| Formula | Space group | Method | Volume [Å³ per atom] |
|---|---|---|---|
| orthorhombic N5Ta3W2 | Amm2 | DFT-PBEsol | 10 |